According to r2SCAN, the 99Ru Mössbauer spectrum of Sc2RuGaC (space group P4/mmm) has an isomer shift at Ru nuclei with respect to a metallic Ru absorber of -0.12 mm/s, a Mössbauer quadrupole coupling of ruthenium of -1.65 mm/s, an electric field gradient (EFG) V_zz at ruthenium nuclei of -21.3 ×10²¹ V/m² and a quadrupole asymmetry parameter for ruthenium of 0.00.

According to r2SCAN, tetragonal hafnium molybdenum antimonide Hf2MoSb (space group P4/mmm) has a shortest Hf–Hf distance of 2.94 angstrom, a first-neighbor distance r(Hf–Mo) of 2.94 angstrom and a first-neighbor distance r(Hf–Sb) of 3.00 angstrom.

According to r2SCAN, tetragonal ZnGa2Bi2 intermetallic (space group P4/mbm) has a zinc 3d occupation number per atom of 9.9, a mean energy of the filled zinc 3d states measured from the Fermi level of -7.50 eV, a gallium 4s occupation number per atom of 1.4, a mean energy of the filled gallium 4s states measured from the Fermi level of -5.95 eV, a gallium 4p occupation number per atom of 2.2 and a mean energy of the filled gallium 4p states measured from the Fermi level of -3.25 eV.

At the r2SCAN level, orthorhombic LaFe2GeN (space group Cmcm) shows a first-neighbor distance r(Fe–N) of 1.89 angstrom, a first-neighbor distance r(Fe–Ge) of 2.50 angstrom and a first-neighbor distance r(La–N) of 2.68 angstrom.